First-principles data

Compound	Space group	Case	Functional	Result
HfIrPtCu	Pmmm	193Ir Mössbauer spectrum	DFT (r2SCAN)	isomer shift against Ir metal (Ir) 0.23 mm/s
Ba2Rh3IrO12	R3m	193Ir Mössbauer spectrum	DFT (r2SCAN)	isomer shift against Ir metal (Ir) 0.93 mm/s
rhombohedral Sc$_4$IrCu$_3$	R-3m	193Ir nuclear gamma resonance (NGR) spectrum	DFT (r2SCAN)	isomer shift against Ir metal (Ir) 2.14 mm/s
hexagonal Sc$_3$IrIn$_3$Si$_2$	P-62m	193Ir nuclear gamma resonance (NGR) spectrum	DFT (r2SCAN)	isomer shift against Ir metal (Ir) 0.18 mm/s
Ti3IrN	Pm-3m	193Ir Mössbauer spectrum	DFT (r2SCAN)	isomer shift against Ir metal (Ir) 1.20 mm/s; quadrupole splitting (Ir) 0.00 mm/s
IrAgRb2Cl6	Fm-3m, no. 225	193Ir Mössbauer spectroscopy	r2SCAN+rVV10	isomer shift against Ir metal (Ir) -2.15 mm/s; quadrupole splitting (Ir) 0.00 mm/s
monoclinic LaAg$_2$IrO$_6$	P2$_1$/c	193Ir nuclear gamma resonance (NGR) spectrum	DFT (r2SCAN)	isomer shift against Ir metal (Ir) 1.06 mm/s
orthorhombic Ti$_6$IrN$_4$	Cmcm	193Ir nuclear gamma resonance (NGR) spectrum	DFT (r2SCAN)	isomer shift against Ir metal (Ir) 2.29 mm/s
Sr2CoIr	R3m	193Ir Mössbauer spectrum	r2SCAN+rVV10	isomer shift against Ir metal (Ir) 2.39 mm/s
ScRuIrAl	F-43m	193Ir Mössbauer spectrum	DFT (r2SCAN)	isomer shift against Ir metal (Ir) 0.27 mm/s; quadrupole splitting (Ir) 0.00 mm/s
orthorhombic LiIrB	Fddd	193Ir nuclear gamma resonance (NGR) spectrum	DFT (r2SCAN)	isomer shift against Ir metal (Ir) 0.89 mm/s
tetragonal BaNiIrP$_2$	I-4m2	193Ir nuclear gamma resonance (NGR) spectrum	DFT (r2SCAN)	isomer shift against Ir metal (Ir) 0.23 mm/s